First-principles data

inverse trirutile Cr2MoO6, face: (1 0 0) / r2SCAN+U / OER overpotential 0.46 V / Gibbs free energy change for converting adsorbed OH to adsorbed O 1.63 eV / ΔG_OH* 0.20 eV
TiVO4 (C2/m, #12), face: (0 0 1) / r2SCAN+U / OER overpotential 0.97 V / Gibbs free energy change for converting adsorbed OH to adsorbed O 1.43 eV / ΔG_OH* 0.20 eV
FeVO3 (R-3, #148) / r2SCAN+U / OER overpotential 1.24 V / Gibbs free energy change for converting adsorbed OH to adsorbed O 2.47 eV / ΔG_OH* 0.13 eV / absolute difference between 1.6 eV and the free energy change of the OH-to-O step 0.87 eV
BaAgO2 (Pnma, #62) / DFT-r2SCAN / OER overpotential 0.82 V / Gibbs free energy change for converting adsorbed OH to adsorbed O 2.05 eV / ΔG_OH* 0.63 eV / absolute difference between 1.6 eV and the free energy change of the OH-to-O step 0.45 eV